DFT results

Calculations on TiWO₅ [I4mm] (at p = 12 GPa) with LDA yield a volume of 15.6 Å3/atom.